[RPBE//rev-vdW-DF2] an adlayer of atomic Al on Al-terminated Ni2Al3(10-11), 1.21 nm² cell (remark: not checked against measurements; the program warned about an electronic state): mean formation energy per adsorbate (6.6 per nm², against Al(s)) = -0.08 eV, mean formation energy per adsorbate (8.3 per nm², against Al(s)) = -0.05 eV, mean formation energy per adsorbate (10.8 per nm², against Al(s)) = -0.06 eV, mean formation energy per adsorbate (12.4 per nm², against Al(s)) = -0.06 eV
[PBEsol on r²SCAN geometries] added Ga atom in a-Si₂N₂O, ensemble mean over amorphous models, lowest-energy site in each (remark: not checked against measurements; a learned potential made the glass; the guest binds to a flaw of the glass in some cells; an electronic state is unsure): transition level above valence band (+1/0) = 2.03 eV
[r2SCAN] boron arsenide (F4̄3m), (111) ISF, 2% in-plane biaxial compression: expansion normal to the fault = 0.034 Å, step in an electron's potential energy across the fault (going towards the cation face) = -0.044 eV
[HSE06] wurtzite zinc oxide (P6₃mc), Mn_Zn center, chemical potentials referenced to the elemental phases (remark: a hybrid suits this metal reservoir poorly; not checked against measurements): formation energy with Fermi level in mid gap = -1.11 eV, most stable charge with Fermi level in mid gap = 0.00 e, formation energy with Fermi level at valence band top (charge +2) = -2.41 eV, formation energy with Fermi level at valence band top (charge +1) = -2.22 eV, formation energy with Fermi level at valence band top (charge 0) = -1.11 eV
[r²SCAN (VASP)] ruthenium (Fm3̄m), Si substituting for Ru at an intrinsic stacking fault (ISF) on (111), with respect to the same site in the bulk (remark: not checked against measurements; the reference site may not be converged): site energy (1.1 Å from the fault's middle, in hexagonal stacking) = 0.266 eV, site energy (3.2 Å from the fault's middle, in cubic stacking) = 0.110 eV, site energy (5.4 Å from the fault's middle, in cubic stacking) = -0.047 eV, site energy (9.8 Å from the fault's middle, in cubic stacking) = -0.033 eV
[LAK + Boltzmann transport with a constant mean free path] AgBi₆S₉ (silver bismuth sulfide) (C2/m), r²SCAN meta-GGA geometry, axes labelled c, a, b from longest to shortest (remark: the same calculation in r2SCAN missed its lab check; without dispersion, so weakly bound layers or chains may lie too far apart; a component's sign depends on the scattering that is assumed; so anisotropic that a polycrystal's value can lie far from the mean; numerically unsure, as it hardly conducts in one direction): ordinary weak-field Hall coefficient at 295 K (negative if electron-like) (averaged over directions) = -53.3 ×10⁻¹⁰ m³/C
[ωB97M-V//ωB97X-D3(BJ)] unimolecular decomposition RuH₂(CO)₃⁻ → H + RuH(CO)₃⁻ in vacuum (remark: not checked against measurements): dissociation energy at 0 K = 2.47 eV
[r2SCAN] amorphous In-Zn-O with In:Zn = 1:1, Zn atom (bonded to 4 O; to 5 O without the defect; 3.23 Å from the defect) at an O vacancy holding one H (charge +1; as H on metal; the missing O was bonded to 3 In and 1 Zn; nearest metals In at 2.0 Å, In at 2.3 Å, In at 2.5 Å, Zn at 2.6 Å and Zn at 2.6 Å) (remark: such values missed their lab check; a learned potential made the glass): quadrupole coupling C_Q of ⁶⁷Zn = -21.0 MHz, field-gradient asymmetry η = 0.79